DFT results

Q: What does r²SCAN+rVV10 give for CsSb2Te2Y3 [R-3m, rhombohedral]?
A: The G is 27 GPa and the E is 68 GPa.